Calculated properties

Cl-doped amorphous In-Ga-O (one Cl_O, In:Ga = 1:5), O site, d(O–Ga) = 1.91, 2.06, 2.07 Å and d(O–In) = 2.33 Å in the defect-free cell; HSE06 (relaxed in HSE06) (remark: a learned potential made the glass; not checked against measurements; one site in one model; includes a lasting rearrangement of the glass); (1+/1-) thermodynamic transition level below the conduction band edge: -0.71 eV
the gas-phase ion-pair formation e⁻ + C3H8 → C2H5⁺ + CH3⁻ + e⁻, parent molecule: propane; ωB97M-V//ωB97X-D3(BJ) (remark: not checked against measurements); thermochemical threshold at 0 K: 11.71 eV
gas-phase reaction GaCl2(OMe) → GaHCl2 + HCHO; transition-state theory on CCSD(T)//PBE0-D3(BJ) (remark: not checked against measurements); base-10 logarithm of the high-pressure limiting rate constant (in s⁻¹) at 200 °C: -5.7; base-10 logarithm of the high-pressure limiting rate constant (in s⁻¹) at 300 °C: -2.5; base-10 logarithm of the high-pressure limiting rate constant (in s⁻¹) at 400 °C: -0.1
parallel two-layer stack with HfSe2 (AbC) below and SnSe2 (AbC) above, registry given bottom first, anions in caps, strained to a shared lattice constant a; LDA (remark: not checked against measurements); valence-band maximum (VBM) vs. vacuum above the slab: -5.776 eV; conduction-band minimum (CBM) measured from the upper-surface vacuum level: -5.479 eV